Computed values

At the r2SCAN level, Zn on Ga's site next to interstitial Be in wurtzite GaN in P63mc (charge +1, atom: N with 1 Be at 1.66 Å, 3 Ga at 1.99 to 2.04 Å and 1 Zn at 2.16 Å, 1.7 Å from the defect) shows a Bader charge of N (ground state) of -1.84 e and a change in the Bader charge of N (from the perfect crystal) of -0.23 e.